Compound  Symmetry  System  Theory  Remark  Result
cadmium zirconium nitride CdZrN$_2$  I4$_1$/amd, no. 141  -  PBEsol  -  atomic volume 12.8 Å³ per atom
HfRuI6  P-31m  -  LDA  -  ΔE$_f$ -0.97 eV atom⁻¹
CaGe$_2$Te$_3$  Immm, no. 71  -  WC  doubtful: it includes the strain energy of another functional's geometry  ΔE$_f$ -0.57 eV atom⁻¹
Sn3Ge6Si5  R3m  -  HSE06  -  calculated min. direct gap 0.286 eV
zirconium tungsten carbide Zr$_2$WC$_2$  P4/mbm, no. 127  -  r2SCAN+SOC  -  ΔE$_f$ -0.37 eV atom⁻¹
calcium hafnium tin oxide Ca$_3$HfSnO$_7$  I4mm, no. 107  -  WC  -  CBM effective mass 0.43 m_e
Pt5Cu  P-62m  -  MEAM (force field)  without LO-TO splitting  highest phonon wavenumber at q = 0 (without LO–TO splitting) 182 1/cm
TiAgZn2  Fm-3m  -  PBEsol  -  bulk elastic modulus 123 GPa
lithium lead fluoride Li$_2$PbF$_6$  P$\bar{3}$1m, no. 162  -  r2SCAN  -  atomic volume 11.2 Å³ per atom
In3Al2As2Sb3  Cm  +2% biaxial strain in the (001) plane  HSE06  -  a-axis length 14.84 Å; unit-cell parameter b 4.473 Å; c-axis length 10.74 Å; ρ$_{calc}$ 4.966 g/cc; nearest-neighbor distance averaged over all atoms 2.628 Å; shortest center-to-vertex distance in the As coordination polyhedron 2.509 Å
barium strontium bismuth oxide BaSrBi$_4$O$_{12}$  C2/m, no. 12  under biaxial strain of +0.8% in the (001) plane  mBJ  doubtful  orientationally averaged effective hole mass (harmonic average) 5.804 m_e
barium copper silicide BaCu$_2$Si  P6$_3$/mmc, no. 194  -  PET-OMAD-S (machine-learned potential)  without LO-TO splitting  highest phonon wavenumber at q = 0 (without LO–TO splitting) 317 1/cm
cobalt niobium oxide CoNb$_2$O$_6$  P4$_2$/mnm, no. 136  -  r2SCAN  -  net magnetization 0.33 μB/atom
CdSbO$_2$F  P2$_1$/m, no. 11  under uniaxial strain of +2% in the [010] direction, other dimensions fixed  HSE06+D3  -  calculated min. direct gap 3.176 eV; orientationally averaged effective hole mass (harmonic average) 0.859 m_e; E$_{strain}$ 2.639 meV/atom; tension-positive uniaxial stress 2.986 GPa
Cu4P3S4  P-1  -  PBEsol  -  atomic volume 17.8 Å³ per atom
Ti2Mo5Co  Pmmm  +3% uniaxial strain along [100], other dimensions held  r2SCAN  -  net magnetization 0.15 μB/atom
Ba2LaBiO6  C2/m  -  SevenNet-0 (machine-learned potential)  -  bulk elastic modulus 101 GPa
Mg$_4$HgSe$_2$Te$_3$  R3m, no. 160  under uniaxial strain of +1.6% in the [11$\bar{2}$0] direction, other dimensions fixed  PBEsol  -  orientationally averaged effective hole mass (harmonic average) 0.228 m_e; E$_{strain}$ 1.489 meV/atom; tension-positive uniaxial stress 0.980 GPa
In$_4$SeS$_3$  Cm, no. 8  -  PET-MAD-S 1.6+D3(BJ) (machine-learned potential)  -  softest optical mode frequency at q = 0 (negative if unstable) 41.59 1/cm
LaNaSi$_2$O$_6$  P4/mmm, no. 123  -  PBEsol  -  CBM effective mass 0.37 m_e
manganese iron selenide MnFeSe$_2$  P$\bar{4}$m2, no. 115  under uniaxial strain of +3% in the [001] direction, other dimensions fixed  rev-vdW-DF2  -  electronic density of states near the Fermi level (within about 0.2 eV) 0.860 states/eV per atom; avg. Fermi velocity v$_F$ 2.379 10⁵ m/s; spin polarization P close to the Fermi level 8.31 %; largest atomic spin magnetic moment 1.735 μ_B; E$_{strain}$ 1.895 meV/atom; tension-positive uniaxial stress 1.097 GPa
tungsten molybdenum oxide WMoO$_6$  Cmmm, no. 65  -  PBEsol  doubtful: the gap is so narrow that the bands may be inverted  orientationally averaged effective hole mass (harmonic average) 1.893 m_e
In$_4$PSb$_3$  R3m, no. 160  uniaxial strain ε = -2.25% along [0001]  PET-OMat-S (machine-learned potential)  -  atomic volume 33.5 Å³ per atom
TiHfYKO$_6$  F$\bar{4}$3m, no. 216  under an applied pressure of 4 GPa  HSE06  -  a-axis length 7.880 Å; ρ$_{calc}$ 6.113 g/cc; nearest-neighbor distance averaged over all atoms 2.100 Å; shortest center-to-vertex distance in the O coordination polyhedron 1.914 Å; longest O bond length in the first coordination shell 2.026 Å; volume change -1.976 %
YSc2Ga3N6  Cm  -  PET-MAD-S 1.6 (machine-learned potential)  -  ΔE$_f$ -1.09 eV atom⁻¹
VReSe3Te  Pm  -1% biaxial strain in the (001) plane  r2SCAN+D3(BJ)  -  electronic density of states near the Fermi level (within about 0.2 eV) 0.306 states/eV per atom; E$_{strain}$ 2.368 meV/atom; mean biaxial stress (tension positive) -1.870 GPa
indium iron gallium fluoride InFeGaF$_6$  C2, no. 5  -  HSE06  -  ΔE$_f$ -2.49 eV atom⁻¹
InY2Al4N7  R3m  -  r2SCAN  -  orientationally averaged effective hole mass (harmonic average) 0.725 m_e
Y$_2$SiGe  Amm2, no. 38  -  PBEsol  -  electronic density of states near the Fermi level (within about 0.2 eV) 0.493 states/eV per atom; avg. Fermi velocity v$_F$ 4.527 10⁵ m/s; G$_{VRH}$ 64.29 GPa; VRH-averaged elastic modulus E 156.5 GPa; isotropic Poisson ratio (VRH) 0.217; longitudinal wave velocity of the polycrystalline aggregate 5.754 km s⁻¹
niobium tantalum germanide NbTaGe  P4/nmm, no. 129  -  PET-OMat-S (machine-learned potential)  -  softest optical mode frequency at q = 0 (negative if unstable) 74.85 1/cm
Mg-Cr-Rh-Ga compound MgCrRh$_4$Ga$_2$  P4/mmm, no. 123  -  r2SCAN+rVV10  -  ΔE$_f$ -0.63 eV atom⁻¹
Ca2Au5Al2  P4/mmm  -  r2SCAN  -  atomic volume 20.3 Å³ per atom